Relaxed structures from a DFT study of an O vacancy near the interface of amorphous SiO2 on monolayer MoS2

They can include metastable forms and reference structures, such as a clean host or a free molecule. Learned potentials proposed many of the starting structures, and made any amorphous part.

A periodic cell (H16Mo32O171S64Si82, charge +1, net moment 1 μB), relaxed in HSE06+D3(BJ):
365
Lattice="12.6898 10.9897 0 -12.6898 10.9897 0 0 0 22.2049" pbc="T T T"
S -0.785 2.809 1.539
S 2.382 2.815 1.542
S -5.545 5.547 1.545
S -2.367 5.554 1.544
S 0.802 5.562 1.544
S 3.968 5.553 1.545
S -7.132 8.302 1.544
S -3.955 8.309 1.541
S 5.557 8.303 1.544
S 8.735 8.31 1.546
S -2.373 11.045 1.537
S 10.317 11.045 1.542
S -11.894 11.052 1.55
S -8.724 11.053 1.542
S -5.551 11.051 1.538
S 0.796 11.051 1.546
S 3.966 11.053 1.543
S 7.139 11.052 1.542
S -7.131 13.798 1.539
S -3.957 13.793 1.538
S -0.785 13.798 1.537
S 2.383 13.804 1.543
S 5.56 13.799 1.543
S 8.733 13.793 1.541
S -5.544 16.539 1.542
S -2.367 16.544 1.546
S 3.97 16.541 1.548
S 0.802 16.55 1.547
S -0.795 8.299 1.55
S 2.391 8.303 1.575
S -0.796 19.288 1.556
S 2.391 19.292 1.578
Mo 0.8 1.895 3.08
Mo -3.953 4.633 3.078
Mo -0.786 4.644 3.076
Mo 2.385 4.641 3.085
Mo -5.537 7.385 3.071
Mo -2.378 7.385 3.081
Mo 0.792 7.386 3.088
Mo 3.976 7.378 3.085
Mo 7.152 7.385 3.072
Mo -10.306 10.145 3.09
Mo -7.136 10.14 3.078
Mo -3.966 10.131 3.074
Mo -0.79 10.133 3.082
Mo 2.384 10.145 3.089
Mo 5.553 10.14 3.08
Mo 8.723 10.132 3.078
Mo -8.719 12.886 3.074
Mo -5.545 12.882 3.076
Mo -2.373 12.878 3.075
Mo 0.8 12.883 3.078
Mo 3.971 12.886 3.076
Mo 7.146 12.882 3.08
Mo 10.317 12.88 3.078
Mo -7.134 15.626 3.078
Mo -3.954 15.622 3.076
Mo -0.786 15.631 3.076
Mo 2.385 15.63 3.087
Mo 5.556 15.626 3.082
Mo -2.379 18.374 3.086
Mo 0.792 18.374 3.092
Mo 3.977 18.367 3.086
Mo -0.789 21.123 3.086
S -0.784 2.819 4.598
S 2.387 2.808 4.619
S 3.975 5.549 4.622
S -5.539 5.554 4.613
S -2.375 5.551 4.613
S 0.794 5.554 4.624
S -7.119 8.296 4.599
S -3.965 8.301 4.613
S -0.795 8.302 4.623
S 2.386 8.305 4.621
S 5.569 8.296 4.6
S 8.723 8.3 4.617
S -2.387 11.041 4.6
S 10.303 11.043 4.603
S -11.895 11.058 4.626
S -8.719 11.067 4.614
S -5.548 11.052 4.614
S 0.793 11.057 4.623
S 3.969 11.067 4.615
S 7.141 11.053 4.618
S -7.131 13.797 4.615
S -3.955 13.792 4.616
S -0.785 13.805 4.596
S 2.386 13.795 4.619
S 5.559 13.795 4.619
S 8.735 13.794 4.619
S -5.541 16.541 4.611
S -2.377 16.537 4.614
S 0.793 16.541 4.626
S 3.975 16.539 4.625
S -0.794 19.291 4.627
S 2.387 19.294 4.622
H 4.877 8.841 6.747
H -7.819 8.828 6.752
O -1.543 1.387 7.099
O -1.536 12.366 7.098
H -0.828 17.699 7.249
H -0.829 6.715 7.256
O -8.101 9.544 7.327
O 4.599 9.561 7.319
H -1.902 11.557 7.461
H 10.779 11.568 7.459
O -1.705 3.974 7.678
H -2.482 8.304 7.693
O -3.024 9.107 7.72
O 9.674 9.104 7.724
O -1.691 14.955 7.669
H -2.475 19.29 7.691
O -1.625 6.651 7.788
O -1.624 17.632 7.78
O 0.639 2.736 7.91
O 0.65 13.713 7.905
Si -0.99 2.572 8.032
O -5.519 9.835 7.975
O 7.18 9.832 7.983
Si -0.98 13.551 8.029
Si -7.056 10.085 8.424
Si 5.641 10.089 8.425
Si -1.841 5.274 8.638
Si -1.835 16.253 8.628
Si -4.294 9.072 8.713
Si 8.403 9.061 8.714
O -7.41 11.639 8.677
O 5.296 11.642 8.689
O -9.588 13.131 8.864
O 3.112 13.126 8.867
O -4.698 7.564 9.132
O 8.004 7.552 9.129
Si 1.548 2.329 9.198
O -3.336 5.335 9.233
Si 1.556 13.309 9.197
O -3.333 16.307 9.218
O -7.177 14.107 9.444
O -6.042 5.373 9.51
Si -8.124 12.813 9.498
Si 4.57 12.809 9.513
O 5.525 14.098 9.479
O -6.05 16.369 9.489
O -1.294 2.229 9.607
O -1.286 13.216 9.604
O 0.923 0.908 9.745
O 0.927 11.892 9.748
O -0.688 5.137 9.761
Si -4.641 6.114 9.802
O -7.19 9.291 9.822
O 5.495 9.289 9.817
O -0.681 16.126 9.752
Si -4.638 17.087 9.789
O 8.731 9.83 10.095
O -3.967 9.851 10.086
O 4.075 5.115 10.274
Si -7.135 15.479 10.284
Si 5.564 15.475 10.308
O 4.087 16.107 10.268
Si -0.546 1.056 10.435
O 1.301 3.451 10.36
O 1.665 6.036 10.438
O -1.501 10.74 10.403
O 11.192 10.74 10.405
Si -0.543 12.042 10.439
O 1.311 14.438 10.352
O 1.674 17.024 10.43
Si 0.586 4.863 10.7
O 3.7 7.622 10.709
Si 0.596 15.849 10.688
O 3.703 18.616 10.72
Si 3.147 6.171 11.048
Si -8.151 8.935 11.043
Si 4.529 8.932 11.034
Si -3.002 10.695 11.025
Si 9.689 10.694 11.019
Si 3.157 17.158 11.041
O -3.568 12.22 11.136
O 9.114 12.216 11.113
O -8.271 12.51 11.082
O 4.405 12.498 11.093
O -9.223 10.117 11.296
O 3.454 10.108 11.295
O -4.556 6.074 11.42
O -4.551 17.031 11.407
O -6.802 15.332 11.87
O 5.88 15.337 11.905
O -0.246 1.443 11.983
O -2.12 5.968 12.007
O -0.25 12.435 11.984
O -2.114 16.952 11.993
Si -8.932 11.477 12.119
Si 3.734 11.466 12.125
O -3.535 3.656 12.167
O -3.511 14.634 12.219
O 0.189 4.984 12.284
O 5.477 8.751 12.341
Si 8.614 13.134 12.346
O 0.198 15.971 12.274
Si -3.531 5.276 12.365
O -7.207 8.756 12.352
O -5.677 13.127 12.445
Si -4.057 13.118 12.389
O 6.995 13.118 12.402
Si -3.521 16.256 12.365
O -2.986 10.062 12.522
O 0.742 10.053 12.523
O 9.706 10.082 12.528
O 0.767 21.044 12.504
O 3.116 5.943 12.663
O -10.313 12.118 12.651
O 2.359 12.109 12.659
O 3.133 16.909 12.652
O -0.152 18.588 12.732
O -0.171 7.597 12.78
Si -0.797 6.116 12.91
Si -11.834 11.64 12.853
Si 0.834 11.638 12.878
Si -0.785 17.11 12.886
Si -6.599 14.29 13.075
Si 6.081 14.261 13.084
O -7.918 11.069 13.317
O 4.751 11.053 13.323
Si 0.727 19.73 13.433
Si 0.687 8.76 13.481
Si -6.905 9.82 13.537
Si 5.775 9.815 13.523
O -5.389 10.332 13.542
O 7.288 10.349 13.514
O 2.194 8.194 13.718
Si 8.837 10.715 13.747
O -3.594 12.292 13.724
O 9.078 12.328 13.697
O 4.687 13.747 13.735
O -7.994 13.775 13.726
O 2.23 19.171 13.675
Si -3.829 10.674 13.773
O -3.804 5.556 13.923
O -3.793 16.592 13.915
Si 2.768 6.714 14.037
Si 2.795 17.688 14.021
O -5.791 14.918 14.342
O 0.463 0.859 14.404
O 0.441 11.863 14.417
O 6.919 14.818 14.37
O -1.253 16.991 14.438
O -1.268 5.953 14.455
O 1.611 5.969 14.922
O 4.131 6.822 14.918
O -7.176 9.096 14.944
O 5.551 9.076 14.931
O 0.063 9.283 14.895
O 1.623 16.968 14.903
O 4.154 17.799 14.904
O 0.116 20.238 14.87
Si -2.769 6.003 15.072
O -3.321 10.035 15.147
Si -2.752 17.038 15.052
O 9.329 10.114 15.154
Si -8.576 13.842 15.235
Si 4.094 13.801 15.245
O 2.844 3.812 15.252
O 2.89 14.84 15.268
O -3.347 7.428 15.549
Si -12.329 10.702 15.524
O -3.321 18.484 15.516
Si 0.255 10.746 15.569
O 3.55 12.373 15.748
Si -7.857 7.939 15.83
Si 4.808 7.966 15.826
O -9.048 12.392 15.759
Si -5.889 14.694 15.941
Si 1.829 4.791 16.009
Si 6.81 14.575 15.964
Si 1.833 15.792 16
Si 9.197 8.92 16.211
O -7.458 14.441 16.249
O -2.744 4.958 16.306
Si -3.424 8.873 16.253
O 5.248 14.313 16.271
O -2.727 16.037 16.315
O -10.998 10.706 16.413
O 7.649 13.247 16.443
O -5.049 13.387 16.421
O 0.548 3.885 16.495
O 1.589 10.741 16.474
O -0.972 11.227 16.459
O 11.817 11.159 16.46
O 0.54 14.907 16.459
O -9.004 8.638 16.738
O 3.666 8.711 16.693
O -5.28 4.808 16.85
O -5.285 15.942 16.792
O -6.731 7.367 16.861
O 5.912 7.398 16.891
Si -9.944 11.805 16.956
Si 2.656 11.834 16.979
O -4.809 9.108 17.087
O 7.848 9.126 17.085
O -2.147 8.907 17.22
O -2.188 19.99 17.192
O 2.449 5.407 17.376
O 2.433 16.433 17.369
Si -3.79 4.844 17.53
Si -3.813 15.936 17.507
O -3.086 12.123 17.629
O 1.932 1.986 17.713
Si 11.203 11.848 17.735
O 9.631 11.981 17.696
O 1.909 13.053 17.726
Si -1.528 11.814 17.846
Si -4.304 13.136 17.85
Si 0.617 14.032 17.849
Si 0.692 3.013 17.868
Si -5.986 8.358 17.928
Si 6.643 8.411 17.937
Si 8.382 13.03 17.872
O -9.001 11.027 17.998
O 3.614 11.061 18.019
Si -8.791 9.428 18.133
Si 3.837 9.462 18.118
O -0.655 2.136 18.21
O -0.699 13.169 18.186
O -3.629 3.438 18.325
O -3.697 14.566 18.343
O -3.485 6.052 18.52
O -7.213 9.265 18.538
O 5.431 9.336 18.518
O -3.507 17.189 18.466
O -0.012 8.489 18.705
Si -1.525 9.065 18.698
Si -1.593 20.052 18.651
H 6.661 11.907 18.802
O -0.021 19.873 18.757
H -5.833 11.827 18.864
Si 1.976 16.334 18.931
Si 2.128 5.236 18.97
O -1.419 10.668 18.996
O 7.399 12.479 19.015
O -5.336 12.636 18.984
O 0.926 15.092 19.038
O 1.024 4.023 19.075
O 2.724 8.835 19.096
O -9.948 8.882 19.129
O -5.252 7.739 19.222
O 7.387 7.835 19.253
O 1.248 17.705 19.361
H 3.993 4.139 19.564
O 1.516 6.574 19.585
Si -3.778 7.181 19.645
Si 1.314 8.176 19.593
Si -3.845 18.234 19.642
Si 1.304 19.291 19.593
O -2.571 8.272 19.662
O -2.612 19.359 19.665
O 3.471 4.906 19.799
H 3.718 15.342 19.939
O 3.241 16.17 19.916
O 0.958 8.748 21.05
O -3.833 6.565 21.124
O -3.827 17.604 21.105
O 0.963 19.767 21.079
H -4.63 6.137 21.443
H -4.599 17.179 21.487
H 1.605 8.655 21.757
H 1.59 19.606 21.797

A periodic cell (H16Mo32O171S64Si82), relaxed in HSE06+D3(BJ):
365
Lattice="12.6898 10.9897 0 -12.6898 10.9897 0 0 0 22.2049" pbc="T T T"
S -0.8 2.873 1.491
S 2.366 2.878 1.49
S -5.56 5.612 1.497
S -2.378 5.616 1.498
S 0.785 5.623 1.492
S 3.955 5.616 1.49
S -7.148 8.366 1.494
S -3.969 8.372 1.489
S -0.81 8.362 1.495
S 2.378 8.365 1.519
S 5.545 8.367 1.486
S 8.723 8.379 1.496
S -11.909 11.115 1.501
S -8.74 11.117 1.491
S -5.566 11.116 1.486
S -2.389 11.11 1.484
S 0.778 11.117 1.486
S 3.951 11.12 1.477
S 7.128 11.118 1.485
S 10.304 11.11 1.493
S -7.145 13.863 1.486
S -3.971 13.86 1.487
S -0.803 13.866 1.485
S 2.364 13.874 1.483
S 5.548 13.868 1.484
S 8.722 13.86 1.49
S -5.555 16.604 1.49
S -2.38 16.61 1.498
S 0.785 16.618 1.496
S 3.955 16.61 1.496
S -0.81 19.354 1.506
S 2.378 19.355 1.534
Mo 0.785 1.959 3.031
Mo -3.967 4.698 3.029
Mo -0.799 4.707 3.029
Mo 2.371 4.706 3.032
Mo -2.391 7.45 3.03
Mo 3.962 7.443 3.027
Mo -5.551 7.45 3.021
Mo 0.778 7.451 3.033
Mo 7.139 7.451 3.018
Mo -10.32 10.21 3.041
Mo -7.151 10.205 3.027
Mo -3.98 10.196 3.022
Mo -0.805 10.197 3.026
Mo 2.368 10.212 3.026
Mo 5.537 10.207 3.018
Mo 8.709 10.198 3.028
Mo -5.559 12.947 3.024
Mo -2.388 12.943 3.023
Mo 0.784 12.949 3.021
Mo 7.13 12.947 3.025
Mo 10.303 12.944 3.03
Mo -8.733 12.952 3.022
Mo 3.955 12.954 3.011
Mo -7.147 15.692 3.025
Mo -3.969 15.688 3.027
Mo -0.801 15.696 3.028
Mo 2.369 15.696 3.033
Mo 5.541 15.692 3.03
Mo -2.393 18.441 3.037
Mo 0.777 18.44 3.044
Mo 3.963 18.432 3.039
Mo -0.804 21.187 3.038
S -7.133 8.362 4.55
S 5.553 8.364 4.539
S -2.4 11.106 4.548
S 3.951 11.138 4.546
S -0.799 13.867 4.547
S -0.798 2.881 4.552
S 2.374 2.873 4.567
S -5.555 5.618 4.562
S -2.388 5.617 4.566
S 0.783 5.621 4.572
S 3.961 5.616 4.567
S -3.978 8.367 4.562
S -0.807 8.368 4.569
S 2.373 8.374 4.562
S 8.707 8.367 4.567
S -11.909 11.122 4.577
S -8.733 11.134 4.563
S -5.562 11.117 4.563
S 0.781 11.121 4.564
S 7.12 11.118 4.562
S 10.287 11.107 4.556
S -7.145 13.863 4.562
S -3.97 13.856 4.565
S 2.371 13.859 4.56
S 5.54 13.858 4.561
S 8.718 13.857 4.568
S -5.556 16.608 4.559
S -2.391 16.604 4.567
S 0.78 16.605 4.576
S 3.959 16.602 4.574
S -0.81 19.357 4.58
S 2.373 19.36 4.576
H 4.819 9.039 6.585
H -7.798 8.946 6.688
O -1.467 1.381 7.072
O -1.454 12.35 7.081
O 4.595 9.771 7.166
H -0.805 6.697 7.287
O -8.068 9.66 7.271
H -0.793 17.684 7.327
H -1.919 11.583 7.417
H 10.758 11.607 7.417
O -1.69 3.967 7.681
H -2.473 8.299 7.705
O -3.026 9.095 7.724
O 9.634 9.077 7.725
O -1.675 14.931 7.7
H -2.504 19.27 7.707
O -1.606 6.639 7.812
O -1.607 17.607 7.829
O 0.667 2.746 7.93
O 0.682 13.705 7.947
Si -0.961 2.568 8.033
O 7.13 9.769 8.004
O -5.501 9.855 7.998
Si -0.948 13.531 8.049
Si -7.043 10.114 8.426
Si 5.585 10.052 8.4
Si -1.834 5.257 8.654
Si 8.379 9.042 8.737
Si -4.293 9.051 8.721
O -7.365 11.662 8.746
Si -1.823 16.223 8.671
O 5.323 11.573 8.87
O -9.578 13.108 8.915
O 3.132 13.075 8.929
O -4.715 7.537 9.097
Si 1.553 2.307 9.226
O -3.333 5.322 9.236
O 8.028 7.537 9.199
Si 1.573 13.272 9.241
O -3.324 16.282 9.252
O -6.037 5.342 9.525
O -7.204 14.143 9.506
O 5.537 14.079 9.511
O -1.29 2.209 9.596
O 5.273 9.046 9.62
Si -8.112 12.823 9.56
Si 4.586 12.79 9.605
O -1.281 13.167 9.611
O -6.036 16.365 9.56
O 0.915 0.879 9.732
O -0.69 5.105 9.781
Si -4.644 6.101 9.798
O -7.23 9.243 9.768
O 0.931 11.849 9.758
O -0.67 16.075 9.791
Si -4.617 17.068 9.848
O -3.96 9.782 10.119
O 8.692 9.867 10.085
Si 5.576 15.456 10.347
O 4.106 16.099 10.3
Si -0.552 1.027 10.43
O 1.292 3.413 10.399
O 4.098 5.192 10.357
O -1.508 10.698 10.415
O 11.167 10.727 10.389
Si -0.54 11.991 10.449
O 1.32 14.391 10.404
Si -7.136 15.503 10.366
O 1.686 16.981 10.446
O 1.653 5.993 10.498
Si 0.57 4.823 10.741
Si 0.61 15.809 10.731
O 3.681 18.608 10.751
O 3.569 7.651 10.991
Si -8.156 8.926 11.029
Si 4.498 8.931 11.009
Si -3.006 10.651 11.049
Si 9.667 10.706 11.018
O -3.596 12.168 11.148
O 9.11 12.235 11.115
O -8.246 12.515 11.14
Si 3.16 17.139 11.072
Si 3.104 6.147 11.179
O 3.51 10.183 11.249
O 4.415 12.575 11.199
O -9.206 10.125 11.283
O -4.56 6.09 11.415
O -4.515 17 11.463
O 5.89 15.322 11.944
O -0.247 1.406 11.974
O -2.135 5.975 12.011
O -0.244 12.367 11.996
O -6.813 15.33 11.95
O -2.077 16.929 12.025
Si -8.93 11.465 12.147
O -3.549 3.667 12.174
O 5.609 8.865 12.189
Si 3.753 11.483 12.179
O -3.471 14.591 12.189
O 0.148 4.942 12.316
O -7.18 8.765 12.316
O 0.224 15.947 12.314
Si -3.548 5.286 12.371
Si -4.05 13.093 12.399
O 7.002 13.11 12.449
Si 8.621 13.137 12.369
Si -3.473 16.208 12.395
O 9.686 10.082 12.515
O -5.667 13.136 12.492
O 0.79 21.019 12.513
O -2.974 10.033 12.551
O 0.8 10 12.574
O -10.316 12.108 12.648
O 2.36 12.089 12.705
O 3.133 16.889 12.679
O 3.031 5.819 12.772
O -0.171 7.572 12.799
O -0.117 18.57 12.765
Si -0.818 6.1 12.928
Si -11.836 11.616 12.865
Si 0.842 11.591 12.908
Si -0.753 17.096 12.927
Si 6.085 14.249 13.134
Si -6.591 14.283 13.153
O -7.933 11.032 13.349
O 4.742 11.012 13.373
Si 0.688 8.711 13.539
Si -6.893 9.799 13.532
Si 5.819 9.803 13.491
O -5.385 10.34 13.53
Si 0.745 19.726 13.475
O 7.304 10.392 13.575
O -3.573 12.276 13.733
O 9.12 12.332 13.701
O 2.249 19.154 13.712
O 2.162 8.096 13.831
Si -3.826 10.662 13.79
Si 8.87 10.719 13.773
O 4.693 13.731 13.791
O -7.975 13.755 13.815
O -3.833 5.576 13.922
O -3.733 16.474 13.952
Si 2.805 17.668 14.054
Si 2.714 6.604 14.152
O 0.467 0.854 14.403
O 0.415 11.833 14.434
O 6.919 14.812 14.418
O -5.774 14.909 14.411
O -1.299 5.953 14.467
O -1.222 16.977 14.474
O 5.574 8.918 14.803
O -7.123 9.034 14.921
O 0.029 9.262 14.927
O 1.641 16.941 14.937
O 4.174 17.766 14.922
O 0.135 20.251 14.892
O 1.559 5.87 15.046
O 4.101 6.717 14.991
Si -2.799 6.002 15.083
O 9.393 10.092 15.143
Si -2.728 17.022 15.081
O -3.341 10.032 15.174
O 2.827 3.742 15.347
Si -8.556 13.822 15.331
Si 4.115 13.775 15.311
O 2.94 14.846 15.371
O -3.357 18.463 15.439
O -3.373 7.428 15.564
Si -12.361 10.729 15.562
Si 0.226 10.728 15.597
Si -7.83 7.914 15.834
Si 4.831 7.905 15.802
O 3.536 12.348 15.785
O -8.98 12.364 15.871
Si 6.844 14.535 16.014
Si -5.868 14.713 16.016
Si 1.777 4.674 16.124
Si 1.848 15.791 16.063
Si 9.258 8.888 16.201
O -2.763 4.951 16.303
Si -3.442 8.866 16.278
O 5.288 14.236 16.333
O -7.44 14.47 16.32
O -11.004 10.735 16.43
O -2.689 16.054 16.367
O 1.559 10.726 16.5
O -1.001 11.226 16.478
O 11.794 11.2 16.457
O 7.728 13.238 16.457
O -5.037 13.401 16.504
O 0.565 14.882 16.504
O 0.506 3.757 16.603
O 3.715 8.737 16.625
O -8.972 8.643 16.717
O -5.28 4.786 16.9
O -6.714 7.343 16.876
O 5.933 7.379 16.884
O -5.244 15.959 16.853
O 7.863 9.119 17.019
Si -9.939 11.783 17.03
Si 2.643 11.802 17.015
O -4.818 9.105 17.119
O -2.157 8.895 17.235
O -2.152 19.853 17.166
O 2.401 16.465 17.433
O 2.398 5.302 17.486
Si -3.777 4.822 17.553
Si -3.766 15.976 17.569
O -3.084 12.127 17.715
O 1.984 1.974 17.818
O 9.662 11.949 17.754
O 1.917 13.022 17.776
Si 6.687 8.412 17.904
Si 11.223 11.573 17.928
Si -1.524 11.802 17.885
Si 8.463 13.004 17.897
Si -4.279 13.172 17.929
Si 0.633 14.01 17.896
Si 0.637 2.873 17.99
Si -5.986 8.334 17.956
Si 3.861 9.416 18.088
O -9.022 10.968 18.071
O 3.583 11.008 18.053
Si -8.801 9.371 18.154
O -0.685 13.147 18.226
O -0.608 1.912 18.376
O -3.585 3.436 18.356
O -3.65 14.597 18.4
O -3.458 6.049 18.522
O 5.452 9.319 18.488
O -3.45 17.228 18.513
O -7.222 9.212 18.574
Si -1.537 20.28 18.61
O -0.002 8.444 18.676
Si -1.509 9.038 18.703
O -0.002 19.745 18.7
H 6.792 11.834 18.857
O 2.755 8.705 19.025
O -1.39 10.637 19.014
H -5.831 11.905 18.951
O 7.404 12.55 19.029
Si 1.989 16.306 19.008
Si 2.042 5.141 19.073
O -9.941 8.76 19.114
O -5.305 12.694 19.081
O 0.94 15.058 19.09
O 0.931 3.942 19.174
O -5.234 7.719 19.243
O 7.444 7.878 19.225
Si 1.326 8.123 19.564
O 1.282 17.636 19.553
Si -3.741 18.372 19.622
Si 1.269 19.25 19.586
O -2.583 19.527 19.634
H 3.847 4.005 19.746
O 1.459 6.516 19.651
Si -3.757 7.163 19.652
O -2.548 8.254 19.682
H 3.851 15.305 19.741
O 3.365 4.809 19.938
O 3.3 16.065 19.922
O 0.997 8.793 20.989
O 0.961 19.85 21.046
O -3.817 6.543 21.131
O -3.751 17.766 21.11
H -4.613 6.096 21.424
H -4.484 17.209 21.377
H 1.648 8.713 21.693
H 1.613 19.709 21.74
